First-principles data

vdW-DF-cx gives Au on the Pt site in Ir₃Pt in Cmmm, orthorhombic (1 in 8) (remark: doubtful: it includes the strain energy of another functional's geometry) a substitution energy of 1.1 eV. LDA gives Si on the Ga site in CuAu-I ordered InGaAs₂ (1 in 8) (remark: doubtful: it includes the strain energy of another functional's geometry) a substitution energy of 1.3 eV. SevenNet-l3i5 (machine-learned potential) predicts that Bi on the Hg site (site 1 of 3) in Cd₃Hg₃STe₅ in Cm, monoclinic (1 in 9) has a substitution energy of 0.2 eV. PBEsol gives As on the Sn site in rock-salt tin antimonide in Fm-3m, cubic (1 in 16) a substitution energy of 0.3 eV.